Within a collision-limit estimate on r²SCAN-D4//PBE0-D3(BJ), the gas-phase reaction BMe2(acac) → BMe(acac) + Me (acac: acetylacetonato) (remark: not checked against measurements) is found to have an upper bound on log10(k∞/s⁻¹) at 200 °C of -3.7, an upper bound on log10(k∞/s⁻¹) at 300 °C of 0.2 and an upper bound on log10(k∞/s⁻¹) at 400 °C of 2.9.

Within transition-state theory on optB88-vdW//r²SCAN+rVV10, the reaction C2H3O2* → CH3* + CO2 at a full inhibitor layer of acetic acid (bound by AcOH → C2H3O2* + ½ H2; 7.6 per nm²) on clean ruthenium (0001) surface (cell footprint 1.57 nm²) (remark: r2SCAN+rVV10 missed its lab check on layers' densities and losses; faster ways of decomposing weren't searched; other bonds change too; with estimated vibrations) is found to have a common logarithm of the net per-site reaction rate in s⁻¹ at 150 °C, competition from other reactions ignored of -24.9, a common logarithm of the net per-site reaction rate in s⁻¹ at 250 °C, competition from other reactions ignored of -17.6, a common logarithm of the net per-site reaction rate in s⁻¹ at 350 °C, competition from other reactions ignored of -12.7 and a common logarithm of the net per-site reaction rate in s⁻¹ at 450 °C, competition from other reactions ignored of -9.1.

wurtzite AlN with Sc on 45.8% of the cation sites (stress-free, one quasi-random Al26Sc22N48 cell) was studied in r²SCAN (remark: the same calculation in r2SCAN+rVV10 missed its lab check; functionals disagree widely), where its k_t² equals 32.8 %.

Within a mean-field microkinetic model on r²SCAN+rVV10//rev-vdW-DF2 (worse than guessing on published processes), thermal ALD of CoAl on Al/Co-terminated CoAl(110) from Co(acac)2, then Al(N(CH3)2)3, then H2 (doses: 10 Pa for 2 s then 100 Pa for 10 s then 100 Pa for 10 s, with 5 s purges, acac: acetylacetonate) (remark: this model missed its lab check; the model has no sink for the precursor's carbon, so any that stays limits growth; the precursor may be bound too weakly, as this method favours another spin; the slab's lower magnetic state isn't used; no growth of CoAl, with solid Al2O3 favoured; that may be false, as this functional puts deposition too far uphill; not yet steady) is found to have a net Al atom uptake per ALD cycle at 200 °C of 0.085 atoms/nm² and a net Co atom uptake per ALD cycle at 200 °C of 0.00 atoms/nm².

Janus 2H WSSe monolayer (no substrate) with substitutional W_Se was studied in HSE (remark: not checked against measurements), where its formation energy when neutral (from bcc W and solid Se) equals 6.30 eV.

An In atom (bonded to 5 O; to 6 O without the defect; 2.57 Å from the defect) at an O vacancy (charge +2; the missing O was bonded to 4 In; nearest metals In at 2.2 Å, In at 2.5 Å, In at 2.6 Å, In at 2.6 Å and Zn at 2.9 Å) in amorphous indium-zinc oxide (1:3 In:Zn) was studied in r²SCAN (remark: such values missed their lab check, which had only other elements; a learned potential made the glass), where its ¹¹⁵In NMR quadrupolar coupling parameter C_Q equals 367 MHz and its ηQ equals 0.20.

Within r²SCAN ΔSCF, a carbon-for-sulfur substitution (C_S) in tungstenite (tungsten disulphide) in P63/mmc (2H polytype, at the measured lattice, charge -2, atom: S with 3 W at 2.42 to 2.43 Å and 1 C at 2.80 Å, 2.8 Å from the defect) (remark: such values missed their lab check, which had only other elements) is found to have a S 2p core-level shift (CLS) referenced to the ideal bulk crystal of -1.25 eV, an initial-state component of the sulfur 2p XPS chemical shift, referenced to the defect-free host of -1.17 eV and a final-state relaxation contribution to the S 2p BE shift from the perfect-lattice value of -0.08 eV.

Within r²SCAN, a Zn atom (bonded to 4 O; 3.36 Å from the defect) at an O vacancy holding two H (charge +2; as one H on metal and a hydroxyl; the missing O was bonded to 2 In and 1 Zn; nearest metals In at 2.1 Å, Zn at 2.1 Å, In at 2.2 Å, Ga at 2.9 Å and Zn at 3.4 Å) in amorphous InGaZnO4 quenched at 3 K/ps (remark: not checked against measurements; a learned potential made the glass; without the cell's charged background, about 0.2 eV higher per unit of positive charge; with the core hole its sign may differ) is found to have an initial-state Zn 1s core-level shift (CLS) from the mean Zn binding energy in the defect-free film of 0.50 eV and an initial-state chemical shift of the Zn 1s XPS binding energy from the same atom's defect-free value of 0.14 eV.

Within ωB97M-V//ωB97X-D3(BJ), gaseous Hf(OMe)2⁻ (anion of: dimethoxohafnium) is found to have a GS spin multiplicity of 2.

Within LAK on r²SCAN geometries, an O atom (bonded to 2 In, 1 Ga and 1 Zn; 3.16 Å from the defect) at interstitial H (charge -1; as H on metal; nearest metals Zn at 1.7 Å, Ga at 1.9 Å, Ga at 2.5 Å, Ga at 2.8 Å and Zn at 3.1 Å) in amorphous In-Ga-Zn oxide (In:Ga:Zn = 1:2:1) (remark: such values missed their lab check; a learned potential made the glass; usually not the lowest form at this charge; includes a lasting rearrangement of the glass) is found to have a nuclear quadrupole coupling constant C_Q of ¹⁷O of 2.93 MHz.

a lone aluminum atom adsorbed on the (110) plane of its own fcc crystal (Al) (ideal, unreconstructed surface) was studied in RPBE (remark: the same calculation in r2SCAN missed its lab check; this ideal face wouldn't be stable in equilibrium), where its migration energy Em for motion along [-110] equals 0.40 eV and its activation energy for migration across [-110] equals 0.51 eV.

the gas-phase reaction cyclo[CH(CH(CH3)2)CH2CH2CH(CH3)CH2CH2] → cyclo[CH(CH3)CH2CH2CH(CHCH3)CH2CH2] + CH3 was studied in a collision-limit estimate on PBE0-D3(BJ) with Lindemann falloff (remark: not checked against measurements), where its log10 of an upper bound on the rate constant in s⁻¹ at 300 °C, in 100 Pa of N2 equals -11.3.

Within ωB97X-D3(BJ), gaseous SiBr2I2⁺ (doublet, rearranged, cation of: dibromodiiodosilane) is found to have a vibrational zero-point energy of 0.133 eV, a harmonic frequency of the softest vibrational mode of 62 cm-1 and a maximum harmonic vibrational wavenumber of 575 cm-1.

Within r²SCAN-D4//ωB97X-D3(BJ), the gas-phase ion-pair formation e⁻ + Si(NEtMe)(OMe)2 → Si(NEtMe)(OMe)⁺ + OCH3⁻ + e⁻ (remark: not checked against measurements) is found to have a thermodynamic threshold energy at 0 K of 9.04 eV.

The reaction Ta(NMe2)5 → Ta(NMe2)4* + NMe2* (Ta(NMe2)5 = pentakis(dimethylamido)tantalum) at a full inhibitor layer of aniline (bound by aniline → C6H6N* + ½ H2; 2.0 per nm²), less one molecule per cell, on clean tungsten (110) surface (in-plane cell area 1.48 nm², pressure of the gas 10 Pa) was studied in transition-state theory on rev-vdW-DF2//r²SCAN+rVV10 (remark: not checked against measurements; a lower path may exist; a product has no bond to the surface, and might desorb; the product can fall back, so it assumes a further step that takes 1 s; with estimated vibrations), where its common logarithm of the net per-site reaction rate in s⁻¹ at 150 °C, competition from other reactions ignored equals -5.3, its common logarithm of the net per-site reaction rate in s⁻¹ at 250 °C, competition from other reactions ignored equals -7.8 and its common logarithm of the net per-site reaction rate in s⁻¹ at 350 °C, competition from other reactions ignored equals -9.4.

Within harmonic transition-state theory on r²SCAN+rVV10//rev-vdW-DF2, the reaction Ir(CH2CHCH2)* → Ir* + CH2CHCH2* on Al/Ir-terminated IrAl(110) (remark: the same calculation in rev-vdW-DF2 missed its lab check on barriers; DFT didn't follow the whole path) is found to have a decadic logarithm of the forward rate coefficient in s⁻¹ at 200 °C of -3.5, a decadic logarithm of the forward rate coefficient in s⁻¹ at 300 °C of -0.7, a decadic logarithm of the forward rate coefficient in s⁻¹ at 400 °C of 1.3 and a log10 kb (s⁻¹ per site, unit coverages) at 300 °C of 5.1.

One impact of a neutral 50 eV Ar atom on H-passivated 2×1 Si(100) surface with each dimer atom capped by a single H (incident along the normal, on a line that passes 1.92 Å from Si 1.2 Å below the top and 0.14 Å from Si 2.5 Å below the top, slab at 0 K, depths below the host's highest atom, negative above it) was studied in r²SCAN molecular dynamics (remark: one trajectory, not a mean), where its distance from the projectile to the nearest atom at 27 fs equals 1.42 angstrom, its distance from the projectile to the nearest atom at 28.2 fs equals 1.38 angstrom, its distance from the projectile to the nearest atom at 122.5 fs equals 3.39 angstrom, its distance from the projectile to the nearest atom at 247.9 fs equals 2.42 angstrom, its distance from the projectile to the nearest atom at 373.3 fs equals 2.87 angstrom and its distance from the projectile to the nearest atom at 498.7 fs equals 2.61 angstrom.

Within r²SCAN, one F atom replacing one O atom in amorphous In-Ga oxide (In:Ga atomic ratio 1:2) (on a threefold-coordinated O site with Ga neighbors at 1.86, 1.87 and 2.06 Å in the pristine host) (remark: a learned potential made the glass; not checked against measurements; one site in one model; includes a lasting rearrangement of the glass) is found to have an Ec − ε(-/+) of -1.19 eV.

An O atom (bonded to 3 Hf at 2.01 to 2.25 Å; 2.8 Å from the defect's centre; 3.0 Å into the monoclinic HfO2(010) from the electrode's outer plane) at a Ti vacancy (in the electrode's outer plane) in a stack of m-HfO2(010) with TiN(001) top and bottom electrodes was studied in r²SCAN ΔSCF (remark: atoms' shifts narrowly missed their lab check; one small model of the interface; the stack has a lower, rebuilt form; the oxide's binding energies are probably too high), where its oxygen 1s photoelectron binding energy Eb below the Fermi level, calibrated to one experimental reference line equals 530.25 eV.

gaseous Ge(OH)⁺ (singlet, cation of: hydroxogermanium) was studied in ωB97X-D3(BJ), where its vibrational zero-point energy equals 0.319 eV.

*CHCCHCHCHO + *O → *CHCCHCHCO + *OH on Mo(110) was studied in optB88-vdW//rev-vdW-DF2 (remark: not checked against measurements), where its ΔE of reaction with adsorbates at infinite separation equals 0.49 eV.

Within GGA-PBEsol, Mo-doped polar orthorhombic (Pca2_1) ZrO2 with Mo on 6.25% of the cation sites and compensating vacancies on 3.12% of the cation sites (zero stress, single Zr29Mo2O64 SQS cell, homogeneous polarization switching with polar and spacer layers interchanged) (remark: the same calculation in r2SCAN+rVV10 missed its lab check; the saddle didn't fully converge; another path to the same state is lower; real films switch at far lower fields) is found to have a theoretical intrinsic coercivity from the steepest slope of the polarization-reversal path, forward of 12.8 MV/cm and an intrinsic Ec from the steepest slope of the path (backward) of 13.4 MV/cm.

the splitting of SiI3OH* into SiI3* and OH* on the tetragonal MoSi2(112) surface with silicon as the outermost layer was studied in rev-vdW-DF2 (remark: not checked against measurements), where its ΔE of reaction with adsorbates at infinite separation equals -1.27 eV.

An In atom (bonded to 6 O at 2.08 to 2.46 Å) in non-crystalline In–Ga–Zn oxide with [In]:[Ga]:[Zn] = 10:1:1 (pristine structure from quench run 1) was studied in r²SCAN (remark: such values missed their lab check, which had only other elements; a learned potential made the glass; the sign means little, as η is near 1), where its ¹¹⁵In NMR quadrupolar coupling parameter C_Q equals -198 MHz and its ηQ equals 0.96.

polar orthorhombic (Pca21) ZrO2 with Ba on 3.12% of the cation sites and compensating vacancies on 1.56% of the O sites (stress-free, one quasi-random Zr31BaO63 cell, uniform polarization reversal through the tetragonal structure) was studied in r²SCAN+rVV10 (remark: not checked against measurements; the reversed state isn't stable), where its barrier height to the tetragonal (t) phase equals 35.5 meV per formula unit.

Within r²SCAN+rVV10, the reaction MoF6 → MoF5* + F* at a full inhibitor layer of acetic acid (bound by AcOH + OH* → C2H3O2* + H2O; 5.4 per nm²), less one molecule per cell, on OH-terminated amorphous Al2O3 (7.2 OH nm⁻²) (cell footprint 1.11 nm²) (remark: one patch of a glass that a learned potential made; the reference layer relaxed to a lower form; the slab has a lower form) is found to have a QTAIM charge of the reacting Al atom at the transition state of 2.60 e, a QTAIM charge of the reacting O atom at the transition state of -1.33 e, a QTAIM charge of the reacting Mo atom at the transition state of 3.14 e and a QTAIM charge of the reacting F atom at the transition state of -0.83 e.

iridium in Fm-3m ((100) biaxial tension, equal in-plane strains, zero out-of-plane normal stress) was studied in r²SCAN, where its in-plane Cauchy stress (σ1 + σ2)/2 under 0.8% biaxial strain equals 5.27 GPa, its in-plane Cauchy stress (σ1 + σ2)/2 under 2% biaxial strain equals 12.5 GPa, its in-plane Cauchy stress (σ1 + σ2)/2 under 4% biaxial strain equals 22.4 GPa and its in-plane Cauchy stress (σ1 + σ2)/2 under 6% biaxial strain equals 30.0 GPa.

Within r²SCAN+rVV10, polar orthorhombic (Pca21) Hf0.5Zr0.5O2 with Tm on 18.8% of the cation sites and compensating vacancies on 4.69% of the O sites (cell and ions relaxed to zero stress, single Hf13Zr13Tm6O61 SQS cell) (remark: the polar phase is strongly distorted) is found to have a mean static dielectric constant at fixed strain of 24.3, an ε11^S (static, a = long axis) of 20.9, a low-frequency dielectric constant along [010], clamped cell of 24.1 and a clamped static relative permittivity along the polar axis c of 28.0.

Within r²SCAN+rVV10, adsorbed OH on bare Ni(111) (molecular adsorption, coverage 1.20 nm⁻²) (remark: this method missed its lab check) is found to have an adsorption energy (negative if bound) of -3.61 eV.

hydrogen loss from adsorbed CH3C (CH3C* → CH2C* + H*) on the Si/Ti-terminated C54-TiSi2(131) slab with bulk axes a < b < c was studied in harmonic transition-state theory on r²SCAN+rVV10//rev-vdW-DF2 (remark: the same calculation in rev-vdW-DF2 missed its lab check on barriers), where its decadic logarithm of the forward rate coefficient in s⁻¹ at 200 °C equals 8.0, its decadic logarithm of the forward rate coefficient in s⁻¹ at 300 °C equals 8.9, its decadic logarithm of the forward rate coefficient in s⁻¹ at 400 °C equals 9.5 and its log10 kb (s⁻¹ per site, unit coverages) at 300 °C equals 10.0.

Within PBE0-D3(BJ)//ωB97X-D3(BJ), the oxidative-addition pathway from Ir(acac)(CO)2 + H2 to IrH2(acac)(CO)2 in the gas phase (acac: acetylacetonate) (remark: the same calculation in ωB97M-V missed its lab check on activation energies) is found to have an activation enthalpy at 298 K relative to the separated reactants on the singlet surface of 96.1 kJ mol⁻¹.

Within r²SCAN+rVV10, the reaction SiH4(g) → SiH3* + H* (dissociative adsorption; SiH3 goes to the Ge atom and H to the Si atom) at the two atoms of one dimer (bare Si and bare Ge) on clean Si(001) 2×1 (cell cross-section 2.36 nm² parallel to the surface) (remark: this method missed its lab check on barriers) is found to have a forward reaction barrier from the adsorbed state of 0.38 eV, a transition state energy with respect to the isolated reactants of -0.11 eV, a reverse activation energy of 1.86 eV and an overall activation energy, largest rise from any state to a later one of 0.38 eV.